First-principles data

Calculations on the reaction [C8H17O3P]H* + MoCl5 → [C8H17O3P]MoCl4* + HCl at a full inhibitor layer of octylphosphonic acid (bound by OctPO3H2 → PC8H18O3* + ½ H2; 5.0 per nm²) on TiN(100) (clean surface) (simulation cell cross-section 1.78 nm²) with optB88-vdW//r²SCAN+rVV10 (remark: not checked against measurements; a higher saddle may lie on the way; the adsorbed precursor is ionized, so this holds only at about one per cell) yield an energy barrier with respect to the adsorbed state of 1.68 eV.
Calculations on the reaction HfCl4 → HfCl3* + Cl* at a full inhibitor layer of benzoic acid (bound by PhCOOH + OH* → C7H5O2* + H2O; 5.0 per nm²), less one molecule per cell, on amorphous HfO2 with 6.7 OH per 100 Å² of surface (1.19 nm² surface unit cell, gas-phase pressure of 10 Pa) with transition-state theory on r²SCAN+rVV10 (remark: not checked against measurements; from a constrained structure, not a true saddle; one patch of a glass that a learned potential made; the product can fall back, so it assumes a further step that takes 1 s; the top may be a constrained point on the way into the layer; with estimated vibrations) yield a log10 of net reaction events per site per second at 150 °C, disregarding competing reactions of -5.7, a log10 of net reaction events per site per second at 250 °C, disregarding competing reactions of -7.2 and a log10 of net reaction events per site per second at 350 °C, disregarding competing reactions of -8.2.
With rev-vdW-DF2//r²SCAN+rVV10, we obtain for the reaction [C6H6N]* + HfCp2Me2 → Me* + [C6H6N]Hf(C5H5)2Me (HfCp2Me2 = bis(cyclopentadienyl)dimethylhafnium) at a full inhibitor layer of aniline (bound by aniline → C6H6N* + ½ H2; 5.4 per nm²) on Cu (111), bare (simulation cell cross-section 1.48 nm²) (remark: not checked against measurements; a higher saddle may lie on the way; a surface atom is drawn up, over an unknown barrier; an inhibitor lifts off the surface, over an unknown barrier; includes a rearrangement of the surface; the top may be a constrained point on the way into the layer) a ΔE‡ relative to the separated reactants of 1.22 eV.
Calculations on bis(ethylcyclopentadienyl)ruthenium adsorbed on a full inhibitor layer of aniline (bound by aniline → C6H6N* + ½ H2; 2.7 per nm²) on W (110), bare (simulation cell cross-section 1.48 nm²) with rev-vdW-DF2//r²SCAN+rVV10 (remark: not checked against measurements) yield an energy of molecular adsorption, with negative values meaning bound of -0.87 eV.
With transition-state theory on optB88-vdW//r²SCAN+rVV10, we obtain for the reaction Ru(tmm)(CO)3 → C7H5O3Ru* + H* (by C-H scission, on the surface's metal atoms; Ru(tmm)(CO)3 = tricarbonyl(trimethylenemethane)ruthenium) at a full inhibitor layer of aniline (bound by aniline → C6H6N* + ½ H2; 4.0 per nm²) on Ru(0001), with a quarter layer of O in hcp hollows (2×2) (1.76 nm² cell, gas at 10 Pa) (remark: not checked against measurements; an unconfirmed saddle; assumes that the H is carried off; includes a rearrangement of the surface; the inhibitors move aside, over an unknown barrier; with estimated vibrations) a log10 of net reaction events per site per second at 150 °C, disregarding competing reactions of -18.2, a log10 of net reaction events per site per second at 250 °C, disregarding competing reactions of -15.3 and a log10 of net reaction events per site per second at 350 °C, disregarding competing reactions of -13.3.
Calculations on the reaction [C6H5O]* + MoO2Cl2 → Cl* + [C6H5O]MoO2Cl at a full inhibitor layer of phenol (bound by phenol + OH* → C6H5O* + H2O; 4.1 per nm²), less one molecule per cell, on amorphous SiO2 with 4.1 OH per 100 Å² of surface (simulation cell cross-section 1.45 nm²) with r²SCAN+rVV10 (remark: one patch of a glass that a learned potential made; the slab has a lower form) yield a Bader partial charge on the reacting Si atom in the transition-state structure of 3.31 e, a Bader partial charge on the reacting O atom in the transition-state structure of -1.36 e, a Bader partial charge on the reacting Mo atom in the transition-state structure of 2.50 e and a Bader partial charge on the reacting Cl atom in the transition-state structure of -0.65 e.